{"formula": "Ca2AgGaSe4", "sg": "I-42m", "xc": "LDA", "cell volume per atom [Å³/atom]": 28.3}
{"formula": "Ag3Al", "sg": "C2/c", "xc": "r²SCAN+D3(BJ)", "cell volume per atom [Å³/atom]": 16.3}
{"formula": "Fe5GaAl2", "sg": "I4/mmm", "xc": "BEEF-vdW", "D(E) averaged from about 0.4 eV below to about 0.4 eV above EF [states/eV per atom]": 1.028, "spin polarization around the Fermi energy [%]": -31.14, "largest on-site spin moment [μ_B]": 2.220}
{"formula": "Sc3Mn2IrSn2Ge", "sg": "Pm", "xc": "PET-OMat-S (machine-learned potential)", "enthalpy of formation [eV/atom]": -0.52}
{"formula": "Mg2SeTe", "sg": "I-42d", "case": "(110) surface, 8.8 Å film", "xc": "HISS", "electron affinity [eV]": 3.02}
{"formula": "RuRh3", "sg": "P6_3/mmc", "xc": "PET-OMat-S (machine-learned potential)", "cell volume per atom [Å³/atom]": 14.0}
{"formula": "Au5Ag6Ga", "case": "slab cut parallel to the (001) plane, ~12 Å slab cut parallel to the {110} planes of the tetragonal parent structure", "xc": "HSE06", "remark": "doubtful", "D(E) averaged from about 0.2 eV below to about 0.2 eV above EF [states/eV per atom]": 0.279}
{"formula": "Ag2SeO4", "sg": "Fddd", "case": "(001) surface, 12.5 Å film", "xc": "HISS", "computed minimum direct band gap [eV]": 3.506}
{"formula": "AgHg2BS4", "sg": "Pmn2_1", "case": "substitutional Cl impurity at the S site (site 3 of 3), site fraction 1/16", "xc": "r²SCAN+SOC", "remark": "doubtful: it includes the strain energy of another functional's geometry", "ΔE_sub [eV]": 0.57}
{"formula": "NbAs2 (niobium diarsenide)", "sg": "C2/m", "case": "substitutional Ga impurity at the As site (8-fold site), site fraction 1/24", "xc": "r2SCAN", "a [Å]": 9.397, "unit-cell parameter b [Å]": 3.421, "c [Å]": 7.830, "average bond length at the dopant site (8 nearest neighbors) [Å]": 2.955, "atomic volume change ΔΩ/Ω0 [%]": 0.051}
{"formula": "ZrWSi", "sg": "Pnma", "xc": "r2SCAN", "a [Å]": 6.959, "unit-cell parameter b [Å]": 3.543, "c [Å]": 8.201, "crystallographic density Dx [g/cm^3]": 9.958, "average nearest-neighbor distance [Å]": 2.602, "minimum nearest-neighbour distance [Å]": 2.534}
{"formula": "InAlPSb", "sg": "P3m1", "case": "(11-20) face, 6.3 Å thick", "xc": "r2SCAN", "electron affinity [eV]": 4.37}